{"formula": "Ruddlesden-Popper SrLa₂Al₂O₇", "sg": "I4/mmm", "case": "antisite strontium on the lanthanum sublattice", "xc": "r2SCAN with HSE06 band edges", "remark": "further charges may be stable", "ZPL energy for electron capture by the 0 charge state [eV]": 3.64, "Franck–Condon shift for electron capture at charge 0 [eV]": 0.86, "mean phonon energy of the q → q − 1 electron-capture transition with q = 0 [meV]": 64, "lower-bound Huang-Rhys factor for capture of an electron by the defect with charge 0": 13.4, "classical energy barrier to non-radiative electron capture by the defect in charge state 0 [eV]": 2.25, "Eem (radiative e⁻ capture, initial charge 0) [eV]": 2.78}
{"formula": "BiB2O4F", "sg": "P32", "case": "F vacancy, in the growth that favours it most", "xc": "r2SCAN with HSE06 band edges", "remark": "further charges may be stable", "formation energy (charge +1, Fermi level at VBM) [eV]": -2.74}
{"formula": "trigonal Sc1 Si1 Te3", "sg": "P3̄1m", "case": "tellurium-site arsenic", "xc": "HSE", "(0/-1) acceptor level above the valence band [eV]": 0.27, "(0/-1) acceptor level below the conduction band [eV]": 0.97}
{"formula": "KH", "sg": "Fm-3m", "case": "Nd on K's site", "xc": "r2SCAN with HSE06 band edges", "ZPL position for hole capture by a center of charge +1 [eV]": 2.42, "Franck–Condon relaxation energy on hole trapping by the +1 charge state [eV]": 0.67, "average phonon energy ⟨ħω⟩ for hole trapping at a defect of charge +1 [meV]": 103, "lower bound on the Huang–Rhys factor S for hole capture in charge state +1": 6.4, "classical energy barrier for hole capture by multiphonon emission at charge +1 [eV]": 1.16, "PL peak position for radiative hole capture by the +1 charge state [eV]": 1.76}